Task: estimate the PET-OMat-S (machine-learned potential) result for a neutral C vacancy in 2H-SiC (P63mc) (under -0.75% of biaxial strain in the (0001) plane, 48-atom cell, Si-rich).
Answer: formation energy 3.1 eV